First-principles data

compound	symmetry	case	method	remark	result
amorphous oxide of Ga and Zn in the atomic ratio 2:1	-	Ga atom (bonded to 4 O at 1.82 to 1.98 Å), defect-free, melt-quenched sample 2	HSE06 on r²SCAN geometries	such values missed their lab check; a learned potential made the glass	quadrupole coupling C_Q of ⁷¹Ga 27.6 MHz
a free-standing (210) film of 5 cation layers cut from antipolar orthorhombic (Pbca) HfO2	-	indexed on a 10.0 × 5.2 × 5.0 Å cell, bare	r²SCAN+rVV10	the same calculation in HSE06 missed its lab check; the k-mesh can miss a band edge	ionisation energy (from the bulk band edge, face with the higher vacuum level) 6.49 eV; ionisation energy (from the bulk band edge, face with the lower vacuum level) 6.40 eV
amorphous oxide of In and Zn in the atomic ratio 1:3	-	O atom (neighbours Zn at 1.94 Å (which has 4 O), In at 2.03 Å (5 O), Zn at 2.06 Å (4 O), Zn at 2.09 Å (6 O); 2.53 Å from the defect) at interstitial H (charge -1; as H on metal; nearest metals Zn at 1.7 Å, Zn at 1.7 Å, Zn at 2.9 Å, In at 2.9 Å and Zn at 3.1 Å)	HSE06 ΔSCF on r²SCAN geometries	not checked against measurements; a learned potential made the glass; usually not the lowest form at this charge; without the cell's charged background, about 0.2 eV higher per unit of positive charge	core-level O 1s binding-energy shift (relative to its element's mean in the defect-free film) -0.54 eV
reaction [Sn(OH)<sub>4</sub>(H<sub>2</sub>O)<sub>2</sub>] + NH<sub>3</sub> ⇌ [Sn(NH<sub>3</sub>)(OH)<sub>4</sub>(H<sub>2</sub>O)] + H<sub>2</sub>O in aqueous solution	-	-	ωB97M-V/SMD//B3LYP-D4 with 12 explicit outer waters	not checked against measurements, and ωB97M-V/SMD's mean absolute error on binding constants is 1.8 log units	log10 of the equilibrium constant at 25 °C 5.8; standard Gibbs energy of reaction at 25 °C -33.4 kJ/mol
amorphous In-Ga oxide (In:Ga = 1:5)	-	H atom (neighbours Ga at 1.59 Å (which has 3 O), Ga at 2.09 Å (4 O); nearest O at 2.41 and 2.68 Å) at an O vacancy holding one H (charge +1; as H on metal; the missing O was bonded to 3 Ga; nearest metals Ga at 1.8 Å, Ga at 2.2 Å, Ga at 2.3 Å, Ga at 2.8 Å and Ga at 3.4 Å)	r2SCAN	such values missed their lab check, which had only other elements; a learned potential made the glass	quadrupole coupling C_Q of ²H 0.082 MHz; field-gradient asymmetry η 0.12
amorphous porous organosilicate (SiCOH) with a 2:3 molar ratio of methyl groups to silicon (Si<sub>27</sub>C<sub>18</sub>O<sub>45</sub>H<sub>54</sub> structural model)	-	one HCl molecule	transition-state theory on PBE0-D3(BJ) on r²SCAN+rVV10 geometries	not checked against measurements; the glass is a bond-switching model; may hold only below about 10^5 Pa; uncertain by an order of magnitude or more; a real film may be far more permeable; in some cells a lower path may be missing, or the top is approximate, as no saddle converged, or the gas only turns or shifts at the saddle	log10 of the permeability in mol/(m s Pa) (dilute gas, 25 °C, median over 5 cells) -9.8
RuAl	Pm-3m	(5 -1 1) surface, unreconstructed, vicinal to Al-ended (100), third lowest-energy edge termination in PBEsol at midway chemical potentials, whose least coordinated atom is Al with 7 neighbours, with 1 fewer Al atom per period than the crystal and its terraces would have	r²SCAN+rVV10 on rescaled PBEsol geometries	not checked against measurements; run without spin, though a magnetic state lies lower	work function 4.00 eV
free-standing (001) slab of polar orthorhombic (Pca21) HfO<sub>2</sub> with 6 cation layers	-	polar c axis, 1×2 supercell, 2 OH⁻ adsorbed on the positive surface and as many H⁺ on the negative, 2 Dy substituting for Hf and 1 O vacancy, all per 52 Å² cell, dopants in the central layers	r²SCAN+rVV10	not checked against measurements; the doped film is only metastable; sensitive to the arrangement of H; the k-mesh can miss a band edge; 4f levels left out	ionisation energy (polarization's positive face) 6.65 eV; ionisation energy (polarization's negative face) 7.05 eV; electron affinity (polarization's positive face) 2.36 eV; electron affinity (polarization's negative face) 2.75 eV; calculated band gap (counting any surface states) 4.30 eV
Sr interstitial in hydrogenated amorphous silicon nitride (a-SiN:H, 20 at.% H)	-	E<sub>F</sub> at midgap	r²SCAN+rVV10 on r²SCAN geometries	not checked against measurements; the glass is a bond-switching model; no lower charge was tried; the guest binds to a flaw of the glass in some cells	most stable charge state 0.00 e
Ti substituting for Al at the Σ9 (221)[1-10] symmetric tilt grain boundary in CsCl-type NiAl	-	one solute atom per 0.74 nm²	RPBE	not checked against measurements; the cut leaves faces that lie above the crystal's plain ones	Rice-Wang change in the work of separation per solute atom (negative if embrittling) (solute at its most stable site on either fracture surface) 0.19 eV
AlN (wurtzite), Sc content 33.3% of cation sites	-	(0001) film, equibiaxial strain +2%, one SQS realization, cell contents Al<sub>32</sub>Sc<sub>16</sub>N<sub>48</sub>	PBEsol	the same calculation in HSE06 missed its lab check	calculated band gap (counting any defect levels) 2.63 eV
InAs (F-43m) with Ge replacing 1.56% of the As atoms (2.8×10²⁰ cm⁻³)	-	non-SOC calculation, ordered array of charge-neutral dopants, undoped r2SCAN+rVV10 cell parameters	r2SCAN	not checked against measurements	number of free holes per dopant 1
Ru(0001) surface with a 1/4 ML p(2×2) oxygen adlayer in hcp hollow sites	-	O atom (bonded to H and C; donating 2 H bonds to O) of intact adsorbed acetylacetone (enol), adsorbed at a surface density of 0.99 × 10¹⁴ per cm²	PBEsol ΔSCF on r²SCAN+rVV10 geometries	not checked against measurements	core-level O 1s binding-energy shift (relative to O bonded to H and C in gaseous Hacac, after adding the adsorbate-free surface's work function) -0.34 eV
4H-SiC	P6<sub>3</sub>mc, hexagonal	B<sub>C</sub>–O<sub>i</sub> center, 4H polytype, charge +1, Cs symmetry, local vibrational mode: the 2nd highest of 4, an asymmetric Si-B-Si stretch	RPBE at r²SCAN's lattice	-	harmonic wavenumber 1004 cm-1
Ta(CH<sub>3</sub>OH)(CH<sub>3</sub>O)<sub>2</sub>(NH)* → Ta(CH<sub>3</sub>O)<sub>2</sub>(NH)* + CH<sub>3</sub>OH* on the N-terminated ε-TaN(10-11) surface	-	-	RPBE//rev-vdW-DF2	this method puts whole depositions too far uphill	reaction energy (each species adsorbed separately) -0.74 eV
the gas-phase dissociative ionization e⁻ + ZnCl(NEt2) → Zn(NEt2) + Cl⁺ + 2 e⁻	-	-	B2GP-PLYP-D3(BJ)//ωB97X-D3(BJ)	not checked against measurements	thermochemical threshold energy at 0 K 17.49 eV